gas-phase dissociative ionization e⁻ + SiMe2(NH2) → SiMe2⁺ + NH2 + 2 e⁻ by ωB97M-V//ωB97X-D3(BJ) (remark: not checked against measurements) -> 0 K thermochemical threshold energy 11.07 eV
gas-phase dissociative electron attachment e⁻ + Ir(allyl)(CO) → Ir(CO)⁻ + allyl by PBE0-D3(BJ)//ωB97X-D3(BJ) (remark: not checked against measurements) -> 0 K thermochemical threshold energy 1.77 eV
F atom elimination from SnF3I upon gas-phase electron capture to leave the SnF2I⁻ anion by r2SCAN-D4//ωB97X-D3(BJ) (remark: not checked against measurements) -> 0 K thermochemical threshold energy 0.58 eV
gas-phase ion-pair formation e⁻ + BH(OtBu) → BH⁻ + OtBu⁺ (rearranged) + e⁻ by r2SCAN-D4//ωB97X-D3(BJ) (remark: not checked against measurements) -> 0 K thermochemical threshold energy 10.88 eV
the gas-phase ion-pair formation e⁻ + FeH2(CO) → FeH(CO)⁺ + H⁻ + e⁻ by r2SCAN-D4//ωB97X-D3(BJ) (remark: not checked against measurements; a ground state's spin is unsure) -> 0 K thermochemical threshold energy 9.24 eV
electron-impact production of H⁺ from gaseous MoH with neutral Mo and 2 free electrons in the final state by PBE0-D3(BJ)//ωB97X-D3(BJ) (remark: not checked against measurements) -> 0 K thermochemical threshold energy 15.90 eV
the gas-phase ion-pair formation e⁻ + IrH2Cl2 → IrHCl2⁺ + H⁻ + e⁻ by r2SCAN-D4//ωB97X-D3(BJ) (remark: not checked against measurements) -> 0 K thermochemical threshold energy 11.51 eV
electron-induced heterolytic cleavage CH2ClI → CH2I⁺ + Cl⁻ in the gas phase by CCSD(T)//ωB97X-D3(BJ) (remark: not checked against measurements) -> 0 K thermochemical threshold energy 8.04 eV
dissociative electron capture by W(NO) in the gas phase to form W⁻ and NO by CCSD(T)//ωB97X-D3(BJ) (remark: not checked against measurements; some of this molecule's thresholds have a large triples correction; a ground state's spin is unsure) -> 0 K thermochemical threshold energy 1.81 eV
the gas-phase dissociative electron attachment e⁻ + CoI → Co + I⁻ by PBE0-D3(BJ)//ωB97X-D3(BJ) (remark: not checked against measurements) -> 0 K thermochemical threshold energy -0.19 eV
gas-phase ion-pair formation e⁻ + Ge(OH)(dmap) → Ge(dmap)⁺ + OH⁻ + e⁻, dmap: 1-dimethylamino-2-propoxo by ωB97M-V//ωB97X-D3(BJ) (remark: not checked against measurements) -> 0 K thermochemical threshold energy 7.89 eV
gas-phase ion-pair formation e⁻ + ZrCpH → ZrH⁺ + Cp⁻ + e⁻ by ωB97M-V//ωB97X-D3(BJ) (remark: not checked against measurements) -> 0 K thermochemical threshold energy 9.37 eV
dissociative electron ionisation of an isolated CrBr molecule into Cr⁺, neutral Br and 2 outgoing electrons by PBE0-D3(BJ)//ωB97X-D3(BJ) (remark: not checked against measurements; includes a large, rough spin-orbit shift) -> 0 K thermochemical threshold energy 10.28 eV
the gas-phase ion-pair formation e⁻ + FeO(OH) → FeO⁺ + OH⁻ + e⁻ by PBE0-D3(BJ)//ωB97X-D3(BJ) (remark: not checked against measurements; a ground state's spin is unsure) -> 0 K thermochemical threshold energy 10.80 eV
reaction MoBr(CO)(g) + e⁻ → MoBr⁺(g) + CO(g) + 2e⁻ by ωB97M-V//ωB97X-D3(BJ) (remark: not checked against measurements) -> 0 K thermochemical threshold energy 9.26 eV
dissociative ionization of gaseous GeO2 into GeO + O⁺ + 2 e⁻ by electron impact by ωB97M-V//ωB97X-D3(BJ) (remark: not checked against measurements) -> 0 K thermochemical threshold energy 16.58 eV